DFT results

HSE06 ΔSCF on r2SCAN geometries run on tetragonal tin monoxide, N_O–V_O, charge +1, atom: O with 4 Sn at 2.15 to 2.42 Å, 2.4 Å from the defect (remark: such values missed their lab check) finished: O 1s binding energy shift with respect to the pristine bulk = 0.19 eV
r2SCAN run on substitutional rhenium on an ruthenium site in a-Ru46W28N26, mean over sites (remark: not checked against measurements; a learned potential made the glass; only 2 sites gave a value; sites were chosen for an easy hop of the host's atom) finished: dopant–vacancy pair binding energy, adjacent Ru vacancy, positive if attractive = -0.02 eV, Em into a neighbouring V_Ru = 1.29 eV, vacancy-mechanism activation energy referenced to Ru self-diffusion, ΔEm − Eb with Eb positive for attraction = 0.42 eV
r2SCAN run on amorphous mixed oxide of indium, gallium and zinc in the atomic proportions 5:1:6, O atom (bonded to 1 In, 1 Ga and 2 Zn; 2.41 Å from the defect) at an O vacancy with one H 2.7 Å away (charge -1; as H on metal; the missing O was bonded to 2 In and 2 Zn; the metals nearest to the vacant site are In at 1.7 Å, Zn at 1.9 Å, In at 2.0 Å, Zn at 2.7 Å and Ga at 3.6 Å) (remark: such values missed their lab check; a learned potential made the glass; it may ionize in a larger cell; metals trap two of the electrons, and in HSE06 such forms are almost never as stable as charge +1) finished: C_Q (e²qQ/h) of ¹⁷O = 2.18 MHz, electric-field-gradient (EFG) asymmetry η = 0.87
RPBE ΔSCF on r2SCAN+rVV10 geometries run on bare Ir(111), C atom (in C5H7CuO2; bonded to H and 2 C) of the adsorbed product of the step Cu(acac)2 → Cu(acac)* + acac*, coverage 0.98 per nm² (remark: its lab check passed, but had no case like this; the product may have lower forms; the hole is probably overscreened in this small cell; a charge-transfer final state, so the main line may lie higher) finished: C 1s core-level binding energy relative to EF (calibrated against one experimental peak) = 283.92 eV
RPBE on r2SCAN geometries run on AlNTi2 (space group P63/mmc), Mn diffusing by the vacancy mechanism, on Al's site, paired with a vacancy of Al (remark: the same calculation in r2SCAN missed its lab check) finished: activation energy of diffusion at a fixed vacancy concentration = 0.75 eV
r2SCAN run on amorphous oxide of In and Zn in the atomic ratio 1:2, O atom (bonded to 2 In and 2 Zn; 2.96 Å from the defect) at an O vacancy holding one H (charge +1; as H on metal; the missing O was bonded to 1 In and 3 Zn; nearest metals Zn at 1.7 Å, Zn at 2.0 Å, Zn at 2.3 Å, In at 2.8 Å and In at 3.1 Å) (remark: such values missed their lab check; a learned potential made the glass; includes a lasting rearrangement of the glass) finished: C_Q (e²qQ/h) of ¹⁷O = -3.41 MHz, electric-field-gradient (EFG) asymmetry η = 0.51
LAK on r2SCAN geometries run on 4H-SiC (P63mc) with Zn on 1.56% of the Si sites (7.6×10²⁰ cm⁻³), periodic array of neutral dopants, site beside 4 C (hexagonal), at the undoped r2SCAN lattice, site symmetry 3m, no spin-orbit coupling (remark: not checked against measurements; another form is close in energy, and other methods may prefer it) finished: total moment μ_tot per dopant = 2 Bohr magnetons, magnetic moment of the zinc atom = 0.18 Bohr magnetons, magnetic moment on the ligands of Zn = 0.65 Bohr magnetons
r2SCAN+rVV10 run on 1L-MoS2 after S → 2 O exchange at 2.9 S sites per nm², removal of one surface atom as SO2(g), 1.40 nm² cell (remark: not checked against measurements; a rebuilt layer, which a real surface needn't reach; an upper bound; this coverage is unstable against its neighbours, or a lower structure was missed) finished: removal energy at the easiest site found, with any ligands taken from the surface = 0.17 eV